DFT results

When a (010)-oriented MgBe2Se3 surface [Cc] (outermost layer MgBeSe, subsurface Se, from the bulk band edges) is calculated with r2SCAN, the valence band maximum below the vacuum level is 6.03 eV.

When a (11-20)-oriented NaLa6OsI12 surface [R-3] (outermost layer I, subsurface I, from the bulk band edges) is calculated with r2SCAN+rVV10, the valence band maximum below the vacuum level is 4.64 eV.

We ran HSE06 on a (11-1)-oriented CuAlTeS surface [Cc] (outermost layer Cu, subsurface S, from the bulk band edges) and found that its valence band maximum below the vacuum level is 5.69 eV.

When a (010)-oriented BaSn2O3 surface [C2/c] (outermost layer Ba, subsurface O, from the bulk band edges) is calculated with HSE06, the valence band maximum below the vacuum level is 2.13 eV.

We ran HSE06 on the (010) face of walstromite (BaCa2Si3O9) (outermost layer O (out of SiO), subsurface BaO, Si (out of SiO) and O, from the bulk band edges) and found that its valence band maximum below the vacuum level is 7.50 eV.

We ran r2SCAN on a (11-20)-oriented lithium niobate-type magnesium titanate surface (outermost layer O, subsurface O and O, from the bulk band edges) and found that its valence band maximum below the vacuum level is 7.39 eV.

When a (110)-oriented double perovskite Ba2TmNbO6 surface (outermost layer 2 O, subsurface Ba2TmNbO2, from the bulk band edges) is calculated with r2SCAN (remark: 4f levels left out), the valence band maximum below the vacuum level is 6.04 eV.

We ran HSE06 on a (100)-oriented KNaPrNbO5 surface [P4/nmm] (outermost layer 2 O, subsurface KNaPrNbO, from the bulk band edges) (remark: 4f levels left out) and found that its valence band maximum below the vacuum level is 5.08 eV.

When a (001)-oriented IrGa3 surface [P42/mnm] (outermost layer Ga, subsurface a half layer of Ga and IrGa, from the bulk band edges) is calculated with r2SCAN, the valence band maximum below the vacuum level is 4.27 eV.

We ran HSE06 on the (001) surface of CaFe2(P2O7)2 [P-1] (ending in half a plane of CaFe over O, from the bulk band edges) and found that its valence band maximum below the vacuum level is 7.77 eV.

We ran r2SCAN on the (001) surface of La2Ti2O7 [P21] (ending in O over O, La, O, O and La, from the bulk band edges) and found that its valence band maximum below the vacuum level is 6.76 eV.

We ran r2SCAN+U+rVV10 on the (010) surface of C2H7FeO8P [P21/c] (ending in H over O, from the bulk band edges) and found that its valence band maximum below the vacuum level is 5.07 eV.

When the (011) face of strontium trisulfide (SrS3) [Aea2] (outermost layer S, subsurface 2 S, from the bulk band edges) is calculated with r2SCAN+rVV10, the valence band maximum below the vacuum level is 4.64 eV.

We ran HSE06 on a (110)-oriented tetragonal silver indium selenide surface (outermost layer AgInSe2, subsurface AgInSe2, from the bulk band edges) and found that its valence band maximum below the vacuum level is 5.95 eV.

We ran r2SCAN+rVV10 on a (103)-oriented Ag3InGa2Se6 surface [I-4] (outermost layer 2 Se, subsurface Se and 3 Ga, from the bulk band edges) and found that its valence band maximum below the vacuum level is 5.72 eV.

We ran HSE06 on the (110) surface of BiAsO4 [I41/a] (ending in 2 O over BiAs, from the bulk band edges) and found that its valence band maximum below the vacuum level is 8.06 eV.

We ran HSE06 on a (001)-oriented Ba3SiO surface [Pnma] (outermost layer 2 Ba, subsurface Ba, from the bulk band edges) and found that its valence band maximum below the vacuum level is 1.78 eV.

We ran r2SCAN+rVV10 on a (1-10)-oriented Cd(H2PO3)2·H2O surface [P-1] (outermost layer H (out of HO), subsurface H, O (out of HO) and O, from the bulk band edges) and found that its valence band maximum below the vacuum level is 7.67 eV.

When a (001)-oriented K3Ta2S11 surface [C2/c] (outermost layer S (out of KS2), subsurface KS (out of KS2) and K, from the bulk band edges) is calculated with HSE06, the valence band maximum below the vacuum level is 5.24 eV.

We ran r2SCAN+rVV10 on the (211) surface of CsCl-type CsI [Pm-3m] (ending in half a plane of CsI over CsI, from the bulk band edges) and found that its valence band maximum below the vacuum level is 5.46 eV. In the lab, CsI (Pm-3m) shows an ionisation energy of 6.45 eV (photoelectric threshold).

We ran HSE06 on the (10-1) surface of Ba3P4O13 [P-1] (ending in Ba over Ba and O, from the bulk band edges) and found that its valence band maximum below the vacuum level is 6.42 eV.

We ran r2SCAN on a (011)-oriented Ag2FeSiS4 surface [Pc] (outermost layer a half layer of Ag, subsurface Ag and S, from the bulk band edges) and found that its valence band maximum below the vacuum level is 5.14 eV.

When the (01-120) surface of CdIn4P4S [R3m] (ending in CdIn4P4S over CdIn4P4S, from the bulk band edges) is calculated with HSE06, the valence band maximum below the vacuum level is 5.51 eV.

We ran r2SCAN on a (100)-oriented Sr6GeO8 surface [Fm-3m] (outermost layer Sr2GeO4, subsurface O, from the bulk band edges) and found that its valence band maximum below the vacuum level is 4.10 eV.

When a (110)-oriented Sr2PdO3 surface [Immm] (outermost layer a half layer of O, subsurface Sr2PdO2, from the bulk band edges) is calculated with r2SCAN, the valence band maximum below the vacuum level is 4.12 eV.

When a (121)-oriented Sr3MgGe2 surface [Ibam] (outermost layer Sr, subsurface Sr and SrMg, from the bulk band edges) is calculated with r2SCAN, the valence band maximum below the vacuum level is 2.29 eV.

When the (10-11) surface of Ag3NSeO3 [R3c] (ending in half a plane of O over AgNO, from the bulk band edges) is calculated with HSE06, the valence band maximum below the vacuum level is 6.44 eV.

We ran HSE06 on the (011) face of strontium selenogallate (SrGa2Se4) [Cccm] (outermost layer 2 Se, subsurface Ga, from the bulk band edges) and found that its valence band maximum below the vacuum level is 6.54 eV.

We ran r2SCAN on a (100)-oriented Zr6O11 surface [Pmm2] (outermost layer ZrO2 (out of Zr3O6), subsurface Zr3O5, from the bulk band edges) and found that its valence band maximum below the vacuum level is 3.23 eV.

When the (110) surface of CaCu2O4 [I41/a] (ending in half a plane of Ca over O, from the bulk band edges) is calculated with HSE06, the valence band maximum below the vacuum level is 7.01 eV.

When a (001)-oriented BaCr2(P2O7)2 surface [P-1] (outermost layer O, subsurface PO, from the bulk band edges) is calculated with HSE06, the valence band maximum below the vacuum level is 10.17 eV.

When a (11-2)-oriented KCrV2O7 surface [P2/c] (outermost layer a half layer of O, subsurface a half layer of O and O, from the bulk band edges) is calculated with r2SCAN+U, the valence band maximum below the vacuum level is 6.82 eV.